DFT results

Within PET-OMat-S+D3(BJ) (machine-learned potential), LiYPtSi [F-43m] is found to have an arithmetic mean of the Voigt and Reuss shear moduli of 42.40 GPa, a VRH-averaged elastic modulus E of 113.8 GPa, a C11 of 178.9 GPa, a C12 of 89.84 GPa, a C44 of 41.03 GPa and an isotropic Poisson ratio (VRH) of 0.341. tetragonal Mg2TiRh4In [P4/mmm, #123] was studied in PET-OMat-S (machine-learned potential), where its C44 equals 78.97 GPa, its isotropic Poisson ratio (VRH) equals 0.292, its speed of sound (longitudinal, polycrystalline) equals 5.357 km/s, its polycrystalline shear wave velocity equals 2.903 km/s and its θD from the mean sound velocity equals 387.5 K. hexagonal Mg3BN3 [P63/mmc, #194] (-1% biaxial strain in the (0001) plane) was studied in revM06, where its calculated band gap equals 4.43 eV. Zr2TiSe3H3I3 [Cm] was studied in r2SCAN+rVV10 (remark: doubtful: it includes the strain energy of another functional's geometry), where its ΔHf equals -1.12 eV/atom. Within r2SCAN, Nb2GaC MAX phase [P63/mmc, #194] (+1.6% biaxial strain in the (10-10) plane) is found to have a calculated band gap of 0.00 eV. Within optB88-vdW, tetragonal CaS3 [P-421m, #113] is found to have an effective mass of electrons of 0.57 m_0. tetragonal In4AuSb5 [I-4, #82] (on the lattice of In4GaSb5) was studied in r2SCAN, where its electronic DOS in a window of about ±0.2 eV centered on the Fermi energy equals 0.467 states/eV per atom. Within PBEsol, cubic CdZn3O4 [P-43m, #215] (remark: without LO-TO splitting) is found to have a highest phonon wavenumber at q = 0 (without LO–TO splitting) of 510 cm-1. As measured, Li (P63/mmc) has a density of 0.544 g/cm³ (hcp, 78 K, X-ray diffraction). hcp Li was studied in PBEsol, where its crystallographic density Dx equals 0.574 g cm⁻³ and its average nearest-neighbor distance at the 12-coordinate Li site equals 3.052 Å. Within r2SCAN, tetragonal InAl2P2N [I-4m2, #119] is found to have an effective mass of electrons of 0.13 m_0. monoclinic MoNi [P21/m, #11] was studied in r2SCAN, where its calculated band gap equals 0.00 eV. Within HSE06, tetragonal LaIrGe2Sn [I4mm, #107] is found to have a C33 of 174.3 GPa, a C44 of 34.82 GPa, an isotropic Poisson ratio (VRH) of 0.311, a speed of sound (longitudinal, polycrystalline) of 4.299 km/s, a polycrystalline shear wave velocity of 2.252 km/s and a θD from the mean sound velocity of 269.5 K. Within PBEsol, AuAsO2 [P21/m] (remark: doubtful) is found to have an εs of 28.0. cubic In3AlAs4 [P-43m, #215] was studied in PBEsol (remark: without LO-TO splitting), where its highest phonon wavenumber at q = 0 (without LO–TO splitting) equals 326 cm-1. Within MACE-MPA-0 (machine-learned potential), trigonal RuCo2Ag [P3m1, #156] is found to have a V/N of 13.5 Å³ per atom. Experimentally, AlN (P63mc) has an electron mobility of 426 cm²/(V s). Experimentally, AlN (wurtzite, P63mc) has a hole mobility of 14 cm²/(V s) (highest value). Within PBEsol on HSE06 bands + SOC, AlN [F-43m] is found to have a 300 K electron mobility averaged over x, y and z of 634.6 cm²/(V s), a mean μe in the strained plane at 300 K of 634.6 cm²/(V s), a cross-plane electron mobility (normal to the strained plane, 300 K) of 634.6 cm²/(V s), a directionally averaged hole mobility at 300 K of 27.21 cm²/(V s), a μp (∥ strained plane, avg., 300 K) of 27.21 cm²/(V s) and a mobility of holes along the normal to the strained plane at T = 300 K of 27.21 cm²/(V s). tetragonal Au2InSn3 [P-4m2, #115] was studied in MACE-MPA-0 (machine-learned potential), where its softest optical mode frequency at q = 0 (negative if unstable) equals 40.13 cm-1. cubic ScPt2Pb [Fm-3m, #225] was studied in LDA (remark: without LO-TO splitting), where its highest phonon wavenumber at q = 0 (without LO–TO splitting) equals 180 cm-1. orthorhombic Ti3MoIr2 [Cmmm, #65] was studied in HISS, where its θD from the mean sound velocity equals 471.1 K. Within PBEsol, TaP [Pnma] is found to have an electronic DOS in a window of about ±0.2 eV centered on the Fermi energy of 0.313 states/eV per atom. Within PBEsol, rhombohedral K6Au2SeS3 [R3, #146] is found to have a ΔHf of -0.96 eV/atom. Within PET-OMAD-S (machine-learned potential), Pb2CaSbBr2Cl [P4/mmm] is found to have a K0 of 33 GPa. Within r2SCAN, orthorhombic TaNb3Ni2 [Amm2, #38] (-0.8% biaxial strain in the (100) plane) is found to have a softest optical mode frequency at q = 0 (negative if unstable) of 116.6 cm-1. Within rVV10, orthorhombic InGaO3 [Cmc21, #36] (-1.5% uniaxial strain along [100]) is found to have an E(ε) − E(0) of 1.649 meV per atom and a σ (uniaxial, tension positive) of -2.750 GPa.